Formula; Space group; observed; Theory; Remark; Result
cubic Cl2Sr; -; band gap = 7.5 eV; GW (G0W0@r2SCAN); -; "calculated min. direct gap 8.49 eV; QP renormalization factor Z_VBM 0.81; CBM quasiparticle weight Z 0.87; calculated electronic band gap Eg with SOC included 8.11 eV; calculated minimum direct band gap with spin-orbit coupling 8.45 eV"
triclinic C14H14O2; P-1; -; HSE06; -; "calculated min. direct gap 4.81 eV; calculated electronic band gap Eg with SOC included 4.81 eV"
Rb2Cd2Se2S; C2/m; -; r2SCAN+rVV10; -; calculated min. direct gap 1.74 eV
tetragonal Cd2GeSe4; I-42m; -; HSE06; -; "calculated min. direct gap 2.37 eV; calculated electronic band gap Eg with SOC included 2.29 eV"
KCuCoCl5; C2/c; -; HSE06; -; calculated min. direct gap 2.26 eV
orthorhombic Ra3Se7U; Imm2; -; r2SCAN+rVV10; -; "calculated min. direct gap 0.76 eV; calculated electronic band gap Eg with SOC included 0.48 eV"
tetragonal Cl2F2MnTl2; I4/mmm; -; HSE06; -; "calculated min. direct gap 4.14 eV; calculated electronic band gap Eg with SOC included 3.87 eV"
rhombohedral Cd4CrO8Pa; R3m; -; r2SCAN+U; -; "calculated min. direct gap 1.29 eV; calculated electronic band gap Eg with SOC included 1.24 eV"
monoclinic Ac2CeNiO6; C2/m; -; r2SCAN+U; -; "calculated min. direct gap 2.04 eV; calculated electronic band gap Eg with SOC included 1.97 eV"
monoclinic AuF4Li; C2/c; -; GW (G0W0@r2SCAN); -; "calculated min. direct gap 6.46 eV; QP renormalization factor Z_VBM 0.79; CBM quasiparticle weight Z 0.81; calculated electronic band gap Eg with SOC included 6.35 eV; calculated minimum direct band gap with spin-orbit coupling 6.37 eV"
orthorhombic CdGaNO; Pca2_1; -; GW (G0W0@r2SCAN); -; "calculated min. direct gap 1.80 eV; QP renormalization factor Z_VBM 0.75; CBM quasiparticle weight Z 0.80; calculated minimum direct band gap with spin-orbit coupling 1.80 eV"
CsTlI2; P4/mmm; -; r2SCAN+rVV10; -; "calculated min. direct gap 3.40 eV; calculated electronic band gap Eg with SOC included 2.46 eV"
Tb2GeTaN5; Cmc21; -; HSE06; 4f levels left out; "calculated min. direct gap 1.39 eV; calculated electronic band gap Eg with SOC included 1.06 eV; calculated minimum direct band gap with spin-orbit coupling 1.37 eV"
α-Hf2O9P2; C2/m; -; GW (G0W0@r2SCAN); -; "calculated min. direct gap 8.26 eV; QP renormalization factor Z_VBM 0.79; CBM quasiparticle weight Z 0.83; calculated electronic band gap Eg with SOC included 8.04 eV; calculated minimum direct band gap with spin-orbit coupling 8.24 eV"
orthorhombic CuF11Rh2; Iba2; -; r2SCAN+rVV10; -; calculated min. direct gap 0.08 eV
PbHSe; P21/c; -; HSE06; -; "calculated min. direct gap 1.82 eV; calculated electronic band gap Eg with SOC included 1.35 eV; calculated minimum direct band gap with spin-orbit coupling 1.35 eV"